Calculated properties

Crystal & Case & Method & Remark & Result \\
\hline
an isolated pair of neutral S and La atoms & lowest electronic state found, head-on collision, by centre-of-mass energy & scalar-relativistic r2SCAN & not checked against measurements & distance of closest approach r0 at E = 300 eV 0.837 Å; distance of closest approach r0 at E = 1000 eV 0.581 Å; distance of closest approach r0 at E = 3000 eV 0.3944 Å \\
two-atom system of uncharged Ne and Ba in free space & lowest electronic state found, head-on collision, by centre-of-mass energy & scalar-relativistic ωB97M-V & not checked against measurements & distance of closest approach r0 at E = 1 eV 2.230 Å; distance of closest approach r0 at E = 3 eV 1.934 Å; distance of closest approach r0 at E = 10 eV 1.607 Å; distance of closest approach r0 at E = 30 eV 1.291 Å; distance of closest approach r0 at E = 100 eV 0.984 Å; distance of closest approach r0 at E = 300 eV 0.751 Å \\